* Sr2NiZn6Ga [R-3m]: r2SCAN real part of the relative permittivity at 633 nm -3.4, optical dielectric constant (imaginary part, 633 nm) 18
* SrCu4P2 [P4_2/mnm]: r2SCAN real part of the relative permittivity at 633 nm 8.3, optical dielectric constant (imaginary part, 633 nm) 18
* ordered ScMg0.5Zn1.5 [P-3m1]: r2SCAN real part of the relative permittivity at 633 nm 0.90, optical dielectric constant (imaginary part, 633 nm) 15
* PuOs2Si2 [I4/mmm]: r2SCAN real part of the relative permittivity at 633 nm 2.4, optical dielectric constant (imaginary part, 633 nm) 14
* Sn2AsSe [R-3m]: r²SCAN+rVV10 real part of the relative permittivity at 633 nm 3.1, optical dielectric constant (imaginary part, 633 nm) 61
* YPd5Ga [P4/mmm]: r2SCAN real part of the relative permittivity at 633 nm 9.4, optical dielectric constant (imaginary part, 633 nm) 23
* SrCaSi2 [Pmc21]: r2SCAN real part of the relative permittivity at 633 nm 16, optical dielectric constant (imaginary part, 633 nm) 12
* Ti2NbGe [P4/mmm]: r2SCAN real part of the relative permittivity at 633 nm 1.9, optical dielectric constant (imaginary part, 633 nm) 26
* Sr2Ir3AuSb4 [P-4m2]: r2SCAN real part of the relative permittivity at 633 nm -3.8, optical dielectric constant (imaginary part, 633 nm) 9.9
* NbSi [Pnma]: r2SCAN real part of the relative permittivity at 633 nm -1.3, optical dielectric constant (imaginary part, 633 nm) 21
* Zr3ZnS [Cmcm]: r2SCAN real part of the relative permittivity at 633 nm 1.1, optical dielectric constant (imaginary part, 633 nm) 19
* Hf6BSb2 [P-62m]: r2SCAN real part of the relative permittivity at 633 nm 3.4, optical dielectric constant (imaginary part, 633 nm) 25
* Ta2VB6 [P6/mmm]: r2SCAN real part of the relative permittivity at 633 nm -8.6, optical dielectric constant (imaginary part, 633 nm) 18
* TbNiZn [P-62m]: r2SCAN real part of the relative permittivity at 633 nm -3.8, optical dielectric constant (imaginary part, 633 nm) 18
* Mg5Pd2Au [Pbam]: r2SCAN real part of the relative permittivity at 633 nm -16, optical dielectric constant (imaginary part, 633 nm) 11
* Sr2Sn2N [P2_1/m]: r²SCAN+rVV10 real part of the relative permittivity at 633 nm 9.7, optical dielectric constant (imaginary part, 633 nm) 11